Simulation summary

Co2Ag2CuRu (space group C2/m) by optPBE-vdW (remark: doubtful: it includes the strain energy of another functional's geometry) → formation enthalpy 0.42 eV atom⁻¹
Cd3SbCl3 (space group Pm) by PBEsol → formation enthalpy -0.65 eV atom⁻¹
Sc4As2Se3 (space group C2/m) by SevenNet-0 (machine-learned potential) → formation enthalpy -1.48 eV atom⁻¹
TiSn2PtSe8 (titanium tin platinum selenide) (space group Cm) by SCAN+rVV10 (remark: doubtful: it includes the strain energy of another functional's geometry) → formation enthalpy -0.59 eV atom⁻¹
Ti6MoFe (space group I4/mmm) by TPSS (remark: doubtful: it includes the strain energy of another functional's geometry) → formation enthalpy -0.07 eV atom⁻¹
rhombohedral Ba2BiTaO6 by MACE-MPA-0 (machine-learned potential) → formation enthalpy -2.70 eV atom⁻¹
MgAu2F12 (space group P-4m2) by rev-vdW-DF2 → formation enthalpy -1.36 eV atom⁻¹
ScTiPd intermetallic (space group P-62m) by PBEsol → formation enthalpy -0.49 eV atom⁻¹